Calculated properties

1. hexagonal GST124(10$\bar{1}$1) surface, 3.7 Å slab: GGA-PBEsol work function 4.99 eV
2. ordered Ga$_{0.6}$Al$_{0.4}$Sb (No. 8), neutral point defect $\mathrm{Sb_{Ga}}$ (site 1 of 3), 30-site supercell: HSE (remark: doubtful) net spin moment of the cell 0.000 μB
3. alpha-Ta2C (P-3m1), P substituting for C, 1 in 9: GGA-PBEsol substitution energy 1.73 eV
4. TaNb$_{2}$N$_{3}$(10$\bar{1}$0) surface (No. 155), 7.4 Å slab: GGA-PBE mean distance to the nearest neighbour 2.147 Å, distance between the film's outermost nuclei 5.737 Å, shortest distance between two atoms 2.047 Å
5. Nb4Ta2C3 (C2/m): PET-OMat-S (machine-learned potential) energy of formation -0.55 eV/atom
6. ScAlIn2N4 (P2/m), Sn substituting for In (site 2 of 2), under -1% of biaxial strain in the (001) plane (on the ordered crystal's own axes), 1 in 8: r²SCAN substitution energy 1.55 eV
7. GeBi$_{2}$Te$_{4}$ (No. 166), 2D sheet, 1L: LDA electron affinity 4.40 eV
8. ZnIn2Se4 (I-4), neutral In vacancy (site 1 of 2), 35-atom cell: GGA-PBEsol mean outward shift of the defect site's first shell of neighbours -0.539 Å, largest shift of a host atom 1.369 Å
9. PbSnO2 (P4/nmm), sheet, 1 layer: MACE-MPA-0+D3(BJ) (machine-learned potential) cleavage energy 0.43 J/m2
10. LiSnCl$_{3}$ (lithium tin trichloride) (No. 161), neutral point defect $\mathrm{Li_{i}}$, 30-site supercell: GGA-PBE largest shift of a host atom 1.744 Å
11. Li$_{2}$RhGa(110) surface (No. 216), 8.4 Å slab: GGA-PBEsol work function 3.66 eV
12. Li$_{4}$Au$_{2}$GaPb (No. 160), point defect $\mathrm{In_{Pb}}$, site fraction 1/4: SevenNet-0 (machine-learned potential) substitution energy -0.36 eV
13. BiSb$_{3}$SeTe$_{5}$ (No. 8), point defect $\mathrm{Ti_{Sb}}$ (site 3 of 3), site fraction 1/9: r²SCAN+D3(BJ) lattice constant a 7.356 Å, lattice constant b 4.243 Å, lattice constant c 20.57 Å, mean distance from the doped site to its 6 nearest neighbours 2.871 Å, change in volume per atom -1.357 %
14. ZnSn$_{3}$O$_{4}$ (No. 107), 2D sheet, N = 2 layers: B3LYP calculated smallest direct gap 3.314 eV
15. SrZn2AsSb (P3m1), (11-20) surface, 4.3 Å film: GGA-PBEsol mean distance to the nearest neighbour 2.623 Å, distance between the film's outermost nuclei 2.909 Å, shortest distance between two atoms 2.428 Å
16. CoNi$_{3}$Si$_{8}$ (No. 47), point defect $\mathrm{Pt_{Ni}}$ (site 2 of 2), site fraction 1/6: GGA-PBEsol substitution energy 0.07 eV
17. beta-LaSc$_{3}$B$_{4}$O$_{12}$: GGA-PBEsol lattice constant a 9.822 Å, lattice constant c 7.922 Å
18. Ga2AlAs3 (Cm), (010) surface, 6.0 Å film: MACE-MPA-0 (machine-learned potential) surface energy 0.63 J/m2
19. Ta$_{2}$O$_{5}$ (tantalum pentoxide) (No. 65): LDA lattice constant a 3.821 Å, lattice constant b 12.95 Å, lattice constant c 3.848 Å, density 7.706 g/cm³, mean distance to the nearest neighbour 1.927 Å, shortest distance between two atoms 1.895 Å; vs expt.: Ta2O5 (phase not stated): density = 8.2 g/cm³ (printed as specific gravity)
20. Bi$_{2}$Sb$_{4}$Te$_{9}$, neutral point defect $\mathrm{Vac_{Te}}$ (site 8 of 9) in a sheet, 30-site supercell: HSE06@PBE calculated widest gap near the Fermi level 0.913 eV, calculated gap between filled and empty levels 0.913 eV
21. Mn$_{3}$Sn(0001) surface (No. 194), 6.5 Å slab: r²SCAN work function 4.22 eV
22. GaAlB4N6 (Cm), neutral N vacancy (site 6 of 6), 36-atom cell, from the pure elements: MACE-MPA-0 (machine-learned potential) defect formation energy 4.53 eV
23. ordered Ge$_{0.5}$Si$_{2.5}$N$_{4}$ (No. 166), neutral point defect $\mathrm{Ge_{Si}}$ (6-fold site), 28-site supercell: AM05 calculated widest gap near the Fermi level 1.966 eV, calculated gap between filled and empty levels 1.966 eV
24. BN (boron nitride), 2D sheet: GGA-PBE electron affinity 1.19 eV
25. ordered BiBr$_{1.5}$I$_{1.5}$ (No. 8), 2D sheet, 1L: GGA-PBE (remark: doubtful: it includes the strain energy of another functional's geometry) energy of formation -0.78 eV/atom
26. Na$_{2}$TaNbO$_{6}$ (No. 148): GGA-PBEsol energy of formation -2.64 eV/atom
27. NdRh2Si2 (I4/mmm), (100) surface, 6.1 Å film: GGA-PBEsol mean distance to the nearest neighbour 2.498 Å, distance between the film's outermost nuclei 4.134 Å, shortest distance between two atoms 2.332 Å
28. InAlGaAs$_{3}$ (No. 20): HSE03 (remark: doubtful: it includes the strain energy of another functional's geometry) energy of mixing from InGa2As3 and InAl2As3 in the I-4m2 structure 1.63 meV/atom
29. Hf$_{2}$CSn MAX phase, neutral point defect $\mathrm{Vac_{Hf}}$, 32-site supercell, all Δμ = 0 relative to the elemental phases: GGA-PBE (remark: doubtful: it includes the strain energy of another functional's geometry) defect formation energy 3.56 eV
30. niccolite (nickel arsenide), (10$\bar{1}$0) slab, 12.7 Å slab: optB88-vdW (remark: doubtful: it includes the strain energy of another functional's geometry) surface energy 1.01 J/m2
31. ZnSiSe$_{3}$ (No. 161): MACE-MPA-0 (machine-learned potential) energy of formation -0.24 eV/atom
32. Rh$_{2}$O$_{3}$ (rhodium(III) oxide) (No. 167): GGA-PBE lattice constant a 5.176 Å, lattice constant c 14.02 Å; vs expt.: a = 5.127 Å (I, corundum, 298 K)